interstitial O near the interface of amorphous HfO2 on amorphous SiO2, 5.3 Å into the amorphous HfO2 from interface 1, bonded to 2 O at charge +2, bonded to 3 Hf at charge -2
functional: r2SCAN meta-GGA
remark: one site in one model; a metastable level in HSE06; the glass itself may hold the carrier; the defect moves or rebonds away from this site; not converged with the cell's size; the same calculation in HSE06 missed its lab check
thermodynamic transition level ε(+1/0) relative to the valence band maximum of amorphous HfO₂: 0.20 eV

gas-phase ion-pair formation e⁻ + NiCl2(tmeda) → NiCl(tmeda)⁺ + Cl⁻ + e⁻, tmeda: tetramethylethylenediamine
functional: ωB97M-V//ωB97X-D3(BJ)
remark: not checked against measurements
thermochemical threshold E_th(0 K): 6.17 eV

α-cristobalite SiO₂(101) surface with 2.4 OSi(CH3)3 and 2.4 OH groups per nm², surface O atom (bonded to 2 Si, and to S of the adsorbate; 2.7 Å below the adsorbate-free surface's top heavy atom) beside adsorbed atomic S, coverage 0.61 per nm²
functional: PBEsol ΔSCF on r2SCAN+rVV10 geometries
remark: its lab check passed, but had no case like this; one of several forms of this termination; at best metastable, as a reacted form is lower
O 1s binding energy (referenced to the vacuum level of the adsorbate-free surface, calibrated to one measured line): 538.82 eV
O 1s binding energy shift relative to the substrate peak: 1.60 eV

hydroxyl-terminated α-Al₂O₃(0001) at a bridging OH coverage of 15.3 nm⁻², C atom (in C8H17Cu2N2; bonded to H, N and 2 C; one of 2 alike) of the adsorbed product of the step O-H* + [Cu(iPr-amd)]2 → O-Cu2(iPr-amd)* + HiPr-amd (iPr-amd = N,N'-diisopropylacetamidinato), coverage 0.73 per nm²
functional: HSE06 ΔSCF on r2SCAN+rVV10 geometries
remark: its lab check passed, but had no case like this; the product may have lower forms
C 1s binding energy (referenced to the vacuum level of the adsorbate-free surface, calibrated to one measured line): 290.39 eV

Sc in place of one Zr atom 1.1 Å below the Si-terminated ZrSi2(021) surface, axes c < a < b
functional: BEEF-vdW on rescaled rev-vdW-DF2 geometries
remark: the same calculation in rev-vdW-DF2 missed its lab check on pure metals
E_f(Sc_Zr) with respect to solid Sc and Zr: 0.17 eV
E_segr from a like site at 4.6 Å depth to this site (negative if exothermic): -0.23 eV

lone yttrium atom on a free-standing one-layer 1T-HfSe₂ membrane with two Se vacancies, one in each face and as near each other as possible, where it lands
functional: r2SCAN+rVV10
remark: this method missed its lab check
magnitude of z relative to the sheet midplane: 2.56 Å

HCl* to Cl* + H* step over Si-terminated tetragonal WSi₂(112) pre-covered by Cl at 8.0 per nm², 1.24 nm² cell
functional: RPBE//rev-vdW-DF2
remark: the layer has a lower arrangement that the search missed; the surface itself rearranges; counts from the reactant's rearranged layer; may include a further rebuilding of the surface
E_TS relative to the gas-phase reactant: 1.02 eV
ΔΔE_TS (covered − clean, each vs. gas phase): 0.72 eV

m-ZrO₂, Y on the Zr site next to Ti on the Zr site, in its lowest form at each charge
functional: r2SCAN meta-GGA
remark: the pair may not be bound; not checked against measurements
defect relaxation volume in charge state -2 at E_F = E_VBM: 6.2 Å³
trace of the relaxation volume tensor for q = -2, E_F at the CBM: 6.0 Å³

F-covered Si(100)-p(2×1) with all dimers doubly occupied (one F per dimer Si), N atom (bonded to 2 C and Ta, and to Si of the surface) of intact adsorbed Ta(NMe2)5, coverage 0.85 per nm²
functional: PBEsol ΔSCF on r2SCAN+rVV10 geometries
remark: not checked against measurements; at best metastable, as a reacted form is lower
nitrogen 1s core-level binding-energy shift relative to N bonded to 2 C and Ta in gaseous Ta[N(CH3)2]5, mean of 5 atoms of this kind: 2.10 eV

reaction Ru(CH2CHCH2)2(cod)* → Ru(CH2CHCH2)(CH2CHCH)(cod)* + H* on Ru(0001) precovered with 7.5 O per nm², 1.59 nm² cell, cod: 1,5-cyclooctadiene
functional: RPBE//rev-vdW-DF2
remark: any barrier to entering the layer is left out
E_TS relative to the gas-phase reactant: 1.08 eV

a-InGaO (In:Ga = 1:2), Ga atom (bonded to 5 O; 3.52 Å from the defect) at interstitial H (charge -1; as H on metal; nearest metals Ga at 1.7 Å, In at 1.9 Å, Ga at 3.1 Å, Ga at 3.2 Å and In at 3.2 Å)
functional: r2SCAN meta-GGA
remark: such values missed their lab check; a learned potential made the glass; usually not the lowest form at this charge; includes a lasting rearrangement of the glass
⁷¹Ga quadrupole coupling constant (C_Q): -15.8 MHz
asymmetry parameter η of the electric field gradient tensor: 0.67

aqueous conversion of [Sn(C3H2O4)(OH)]⁻ (distorted trigonal pyramidal, singlet, ligand bound by 2 carboxyl O) to [Sn(C3H2O4)(OH)(H2O)]⁻ (trigonal pyramidal, singlet, ligand bound by 1 carboxyl O), balanced by liquid water; ligand, in any protonation state: malonate
functional: r2SCAN-D4/SMD//B3LYP-D4 with no outer waters
remark: not checked against measurements
ΔG° at 25 °C: 23.2 kJ/mol